Compound	Symmetry	System	Method	Remark	Result
solid Fe(C5H7O3)3 (C5H7O3 has SMILES COC(=O)C=C(C)[O-])	-	molecular solid, space group: P-1, formula units per primitive cell: 2, packing: hypothetical, from the Al analog	rev-vdW-DF2	-	calculated density 1.453 g/cc; frequency of the lowest optical mode at the Γ point 26 cm⁻¹
solid Fe(C16H28P)2 (C16H28P has SMILES CCCc1[p-]c(CCC)c(CCC)c1CCC)	-	disordered molecular crystal modeled as ordered, space group P21/c, 4 formula units in the primitive cell	rev-vdW-DF2	-	calculated density 1.191 g/cc; unit-cell length along the unique axis 17.421 Å
CoAl	Pm-3m, No. 221	atomic site-swapping disorder, LRO parameter η = 0.00 (η = 1 perfectly ordered, η = 0 random), spins initialized parallel	DFT-PBEsol	the lattice partly rebuilt itself on relaxing; a cell changed shape, which a film might not allow	theoretical density 5.92 g/cc; volume change relative to the perfect crystal with the same number of lattice sites (uncertainty at least 0.5 percentage points) 7.3 %
CoSi2	Fm-3m, No. 225	randomly distributed substitutional Cu on Co sites, c = 2.9/100 per lattice site, or 9% relative to Co sites only	DFT-PBEsol	-	theoretical density 5.08 g/cc; volume change relative to the perfect crystal with the same number of lattice sites (uncertainty at least 0.5 percentage points) 0.6 %
polar Pca2₁ ZrO2 with cation-site Al and anion-site H fractions of 6.25% and 3.12% respectively	-	no applied stress, one SQS realization with cell contents Zr30Al2O62H2	r²SCAN+rVV10	-	calculated density 5.874 g/cc; effective polar phonon frequency 309 cm⁻¹
polar orthorhombic ZrO2 doped with 3.12% Mg (cation-site basis) with both compensating (1.56%) and uncompensated (3.12%) vacancies on the O sites	-	no applied stress, one SQS realization with cell contents Zr31MgO61	r²SCAN+rVV10	-	calculated density 5.897 g/cc; effective polar phonon frequency 295 cm⁻¹
amorphous W72N18O10 (a-W72N18O10)	-	prepared by the melt-quenching technique	DFT-PBEsol	a learned potential made the glass	mass per unit volume 16.8 g/cc
Ru	P6_3/mmc, No. 194	randomly distributed substitutional Mo on Ru sites, 6.2 for every 100 atomic sites of the perfect crystal	DFT-PBEsol	-	theoretical density 12.5 g/cc; volume change relative to the perfect crystal with the same number of lattice sites (uncertainty at least 0.5 percentage points) 0.9 %
HfO2 with the monoclinic P21/c structure and dual cation substitution by Sr (6.25%) and W (6.25%)	-	no applied stress, one SQS realization with cell contents Hf28Sr2W2O64	r²SCAN+rVV10	-	calculated density 9.823 g/cc; effective polar phonon frequency 326 cm⁻¹
Al	Fm-3m, No. 225	randomly distributed substitutional Pt on Al sites, 2.9 for every 100 atomic sites of the perfect crystal	DFT-PBEsol	-	theoretical density 3.30 g/cc; volume change relative to the perfect crystal with the same number of lattice sites (uncertainty at least 0.5 percentage points) -1.1 %
tetragonal (P42/nmc) Hf0.75Zr0.25O2 with Ca on 6.25% of the cation sites and compensating vacancies on 3.12% of the O sites	-	stress-free, one quasi-random Hf23Zr7Ca2O62 cell	r²SCAN+rVV10	the tetragonal cell is distorted, and is tetragonal only on average	calculated density 9.050 g/cc; effective polar phonon frequency 245 cm⁻¹
Lu-doped monoclinic HfO2 (P21/c) with Lu on 6.25% of cation sites and charge-compensating vacancies on 1.56% of O sites	-	coherent with the (111) plane of the polar phase at 0% biaxial strain, in its own most stable orientation, one SQS supercell (Hf30Lu2O63)	r²SCAN+rVV10	the monoclinic phase is strongly distorted	calculated density 9.937 g/cc; effective polar phonon frequency 252 cm⁻¹